We ran r2SCAN + T-matrix and Boltzmann transport on $\mathrm{Ge_{Si}}$ in β-silicon nitride in P6$_{3}$/m, No. 176 (BTE-RTA, T = 300 K, n$_{def}$ = 1 × 10^20 cm^-3, charge q = -2, Ge relaxed into a vacancy–Ge_i-like complex, phonon–electron scattering omitted) (remark: this method missed its lab check on dopants that give free carriers; the defect's scattering is probably a little low; may not be converged in the phonon mesh; this method makes the pure crystal's conductivity far too high) and found that its ν at 50% cumulative κ$_{L}$ is 2.6 THz and its cutoff phonon mean free path for 50% accumulation of κ$_{lat}$ is 470 nm. When $\mathrm{Zn_{C}}$ in 3C-silicon carbide (BTE-RTA, T = 300 K, n$_{def}$ = 1 × 10^20 cm^-3, charge q = +4, Zn relaxed into a vacancy–Zn_i-like complex, phonon–electron scattering omitted) is calculated with r2SCAN + T-matrix and Boltzmann transport (remark: this method missed its lab check on dopants that give free carriers; the defect's scattering is probably a little low; may not be converged in the phonon mesh), the ν at 50% cumulative κ$_{L}$ is 1.9 THz and the cutoff phonon mean free path for 50% accumulation of κ$_{lat}$ is 3700 nm. When Fe on Al's site in α-Al2O3 in R-3c (neutral, 5 unpaired electrons, 1e20 defects/cm³, 300 K, relaxation-time approximation) is calculated with r2SCAN + T-matrix and Boltzmann transport (remark: this method missed its lab check; leaves out scattering by the defect's spin or reorientation), the ν at 50% cumulative κ$_{L}$ is 4.5 THz and the cutoff phonon mean free path for 50% accumulation of κ$_{lat}$ is 53 nm. When interstitial Si in wurtzite AlN in P63mc (charge +2, no free-carrier scattering, 1e20 defects/cm³, 300 K, relaxation-time approximation) is calculated with r2SCAN + T-matrix and Boltzmann transport (remark: this method missed its lab check on dopants that give free carriers; the defect's scattering is probably a little low; rough, as a distortion around the defect is nearly unstable), the ν at 50% cumulative κ$_{L}$ is 4.4 THz and the cutoff phonon mean free path for 50% accumulation of κ$_{lat}$ is 200 nm. We ran PBEsol (partly with r2SCAN force constants) + T-matrix and Boltzmann transport on $\mathrm{Fe_{i}}$ in β-gallia in C2/m, No. 12 (defect density 1e20 cm-3, +1 charge state, 3 unpaired spins, 300 K, BTE-RTA, electron-phonon scattering not included) (remark: the same calculation in r2SCAN missed its lab check on dopants that give free carriers; the defect's scattering is probably a little low; leaves out scattering by the defect's spin or reorientation; rough, as an atom is too loosely held to be harmonic) and found that its ν at 50% cumulative κ$_{L}$ is 2.1 THz and its cutoff phonon mean free path for 50% accumulation of κ$_{lat}$ is 53 nm. When Pd on C's site in C in Fd-3m (charge -1, 3 unpaired electrons, no free-carrier scattering, 1e20 defects/cm³, 300 K, relaxation-time approximation) is calculated with r2SCAN + T-matrix and Boltzmann transport (remark: this method missed its lab check on dopants that give free carriers; leaves out scattering by the defect's spin or reorientation), the ν at 50% cumulative κ$_{L}$ is 12 THz and the cutoff phonon mean free path for 50% accumulation of κ$_{lat}$ is 170 nm. We ran PBEsol (partly with r2SCAN force constants) + T-matrix and Boltzmann transport on interstitial Al in zinc-blende BP in F-43m (charge +3, no free-carrier scattering, 1e20 defects/cm³, 300 K, relaxation-time approximation) (remark: the same calculation in r2SCAN missed its lab check on dopants that give free carriers; from a small supercell, whose images affect the defect strongly) and found that its ν at 50% cumulative κ$_{L}$ is 3.6 THz and its cutoff phonon mean free path for 50% accumulation of κ$_{lat}$ is 890 nm. We ran PBEsol (partly with r2SCAN force constants) + T-matrix and Boltzmann transport on $\mathrm{In_{B}}$ in c-boron nitride (neutral defects, 1 × 10²⁰ cm⁻³, 300 K, RTA) (remark: the same calculation in r2SCAN missed its lab check; from a small supercell, whose images affect the defect strongly) and found that its ν at 50% cumulative κ$_{L}$ is 12 THz and its cutoff phonon mean free path for 50% accumulation of κ$_{lat}$ is 85 nm. When $\mathrm{Ni_{Mg}}$ in magnesia in Fm$\bar{3}$m, No. 225 (neutral charge state, spin moment 2 μ$_{B}$, defect density 1×10²⁰ cm⁻³, within the RTA at 300 K) is calculated with PBEsol (partly with r2SCAN force constants) + T-matrix and Boltzmann transport (remark: the same calculation in r2SCAN missed its lab check; leaves out scattering by the defect's spin or reorientation), the ν at 50% cumulative κ$_{L}$ is 6.4 THz and the cutoff phonon mean free path for 50% accumulation of κ$_{lat}$ is 26 nm. We ran HSE06 (partly with r2SCAN force constants) + T-matrix and Boltzmann transport on $\mathrm{N_{As}}$ in cubic boron arsenide in F$\bar{4}$3m, No. 216 (neutral defects, 1 × 10²⁰ cm⁻³, 300 K, RTA) (remark: the same calculation in r2SCAN missed its lab check) and found that its ν at 50% cumulative κ$_{L}$ is 3.6 THz and its cutoff phonon mean free path for 50% accumulation of κ$_{lat}$ is 400 nm. When $\mathrm{Cl_{P}}$ in zinc-blende indium(III) phosphide (charge state +2, free-carrier scattering neglected, defect concentration 1 × 10²⁰ cm⁻³, T = 300 K, RTA) is calculated with PBEsol (partly with r2SCAN force constants) + T-matrix and Boltzmann transport (remark: the same calculation in r2SCAN missed its lab check on dopants that give free carriers; the defect's scattering is probably a little low), the ν at 50% cumulative κ$_{L}$ is 0.90 THz and the cutoff phonon mean free path for 50% accumulation of κ$_{lat}$ is 400 nm. We ran r2SCAN + T-matrix and Boltzmann transport on Se on N's site in wurtzite GaN in P63mc (charge +1, no free-carrier scattering, 1e20 defects/cm³, 300 K, relaxation-time approximation) (remark: this method missed its lab check on dopants that give free carriers; the defect's scattering is probably a little low) and found that its ν at 50% cumulative κ$_{L}$ is 2.1 THz and its cutoff phonon mean free path for 50% accumulation of κ$_{lat}$ is 720 nm. When $\mathrm{Hf_{Si}}$ in zinc-blende Ge$_{0.5}$Si$_{0.5}$ in F$\bar{4}$3m, No. 216 (ordered structure, neutral defects at 1 × 10²⁰ cm⁻³, 300 K, RTA) is calculated with r2SCAN + T-matrix and Boltzmann transport (remark: this method missed its lab check; the real, disordered material conducts heat much less well), the ν at 50% cumulative κ$_{L}$ is 1.4 THz and the cutoff phonon mean free path for 50% accumulation of κ$_{lat}$ is 140 nm. When P on Zn's site in wurtzite ZnO in P63mc (charge +3, no free-carrier scattering, 1e20 defects/cm³, 300 K, relaxation-time approximation) is calculated with r2SCAN + T-matrix and Boltzmann transport (remark: this method missed its lab check on dopants that give free carriers; the defect's scattering is probably a little low), the ν at 50% cumulative κ$_{L}$ is 1.5 THz and the cutoff phonon mean free path for 50% accumulation of κ$_{lat}$ is 150 nm. When $\mathrm{Rh_{Ge}}$ in germanium-I (charge state -1, free-carrier scattering neglected, defect concentration 1 × 10²⁰ cm⁻³, T = 300 K, RTA) is calculated with HSE06 (partly with r2SCAN force constants) + T-matrix and Boltzmann transport (remark: the same calculation in r2SCAN missed its lab check on dopants that give free carriers; rough, as its electronic state depends on the k-points; rough, as an atom is too loosely held to be harmonic; the force constants are rough), the ν at 50% cumulative κ$_{L}$ is 2.6 THz and the cutoff phonon mean free path for 50% accumulation of κ$_{lat}$ is 64 nm. We ran PBEsol (partly with r2SCAN force constants) + T-matrix and Boltzmann transport on $\mathrm{Al_{Ga}}$ in zinc-blende gallium antimonide (neutral defects, 1 × 10²⁰ cm⁻³, 300 K, RTA) (remark: the same calculation in r2SCAN missed its lab check; the host's gap nearly or wholly closes in this functional) and found that its ν at 50% cumulative κ$_{L}$ is 1.1 THz and its cutoff phonon mean free path for 50% accumulation of κ$_{lat}$ is 430 nm. We ran HSE06 (partly with r2SCAN force constants) + T-matrix and Boltzmann transport on a vacancy on O's site in rutile germanium oxide (charge state +2, free-carrier scattering neglected, defect concentration 1 × 10²⁰ cm⁻³, T = 300 K, RTA) (remark: the same calculation in r2SCAN missed its lab check on dopants that give free carriers; the defect's scattering is probably a little low; a lower structure may have been missed; this charge state may not be the stable one) and found that its ν at 50% cumulative κ$_{L}$ is 3.5 THz and its cutoff phonon mean free path for 50% accumulation of κ$_{lat}$ is 65 nm. We ran PBEsol (partly with r2SCAN force constants) + T-matrix and Boltzmann transport on $\mathrm{La_{Zn}}$ in indium gallium zinc oxide in R3m, No. 160 (ordered host, 1×10²⁰ defects per cm³ in charge state +1, at 300 K, within the RTA, excluding free-carrier scattering) (remark: the same calculation in r2SCAN missed its lab check on dopants that give free carriers; the defect's scattering is probably a little low; the real, disordered material conducts heat much less well) and found that its ν at 50% cumulative κ$_{L}$ is 1.3 THz and its cutoff phonon mean free path for 50% accumulation of κ$_{lat}$ is 80 nm. When Cu on Al's site in zinc-blende AlAs in F-43m (charge -2, no free-carrier scattering, 1e20 defects/cm³, 300 K, relaxation-time approximation) is calculated with r2SCAN + T-matrix and Boltzmann transport (remark: this method missed its lab check on dopants that give free carriers; the defect's scattering is probably a little low), the ν at 50% cumulative κ$_{L}$ is 1.6 THz and the cutoff phonon mean free path for 50% accumulation of κ$_{lat}$ is 350 nm. We ran HSE06 (partly with r2SCAN force constants) + T-matrix and Boltzmann transport on $\mathrm{C_{Sn}}$ in tetragonal rutile stannic oxide (q = 0, C displaced into an interstitial–vacancy-like geometry, n$_{def}$ = 1 × 10²⁰ cm⁻³, T = 300 K, BTE-RTA) (remark: the same calculation in r2SCAN missed its lab check) and found that its ν at 50% cumulative κ$_{L}$ is 2.2 THz and its cutoff phonon mean free path for 50% accumulation of κ$_{lat}$ is 53 nm. We ran r2SCAN + T-matrix and Boltzmann transport on substitutional erbium on the indium site in bixbyite In2O3 in Ia-3, #206 (C2-symmetric In site, neutral, 1e20 defects/cm³, 300 K, relaxation-time approximation) (remark: this method missed its lab check) and found that its ν at 50% cumulative κ$_{L}$ is 1.5 THz and its cutoff phonon mean free path for 50% accumulation of κ$_{lat}$ is 120 nm. When $\mathrm{H_{As}}$ in cubic gallium(III) arsenide (q = 0, H displaced into an interstitial–vacancy-like geometry, n$_{def}$ = 1 × 10²⁰ cm⁻³, T = 300 K, BTE-RTA) is calculated with HSE06 (partly with r2SCAN force constants) + T-matrix and Boltzmann transport (remark: the same calculation in r2SCAN missed its lab check; from a small supercell, whose images affect the defect strongly; rough, as an atom is too loosely held to be harmonic), the ν at 50% cumulative κ$_{L}$ is 1.7 THz and the cutoff phonon mean free path for 50% accumulation of κ$_{lat}$ is 31 nm. When $\mathrm{As_{Zr}}$ in m-zirconium oxide (charge state -1, free-carrier scattering neglected, defect concentration 1 × 10²⁰ cm⁻³, T = 300 K, RTA) is calculated with PBEsol (partly with r2SCAN force constants) + T-matrix and Boltzmann transport (remark: the same calculation in r2SCAN missed its lab check on dopants that give free carriers; the defect's scattering is probably a little low; the host's anharmonic force constants fit less well than usual), the ν at 50% cumulative κ$_{L}$ is 2.7 THz and the cutoff phonon mean free path for 50% accumulation of κ$_{lat}$ is 28 nm. We ran HSE06 (partly with r2SCAN force constants) + T-matrix and Boltzmann transport on Sn on Al's site in AlSb in F-43m (charge +1, no free-carrier scattering, 1e20 defects/cm³, 300 K, relaxation-time approximation) (remark: the same calculation in r2SCAN missed its lab check on dopants that give free carriers; the defect's scattering is probably a little low) and found that its ν at 50% cumulative κ$_{L}$ is 1.5 THz and its cutoff phonon mean free path for 50% accumulation of κ$_{lat}$ is 210 nm.